InGaZnO₄ in a low-density amorphous state at 5.53 g/cm³, O atom (bonded to 1 Ga and 2 Zn; 3.62 Å from the defect) at an O vacancy holding two H (charge +2; as one H on metal and a hydroxyl; the missing O was bonded to 2 In and 2 Zn; nearest metals In at 1.9 Å, In at 2.1 Å, Zn at 2.4 Å, Zn at 3.1 Å and Ga at 3.6 Å) / r2SCAN meta-GGA (remark: not checked against measurements; a learned potential made the glass; without the cell's charged background, about 0.2 eV higher per unit of positive charge; with the core hole its sign may differ) / initial-state O 1s binding-energy shift (relative to its element's mean in the defect-free film): 0.84 eV / initial-state O 1s binding-energy shift (relative to the same atom without the defect): -0.01 eV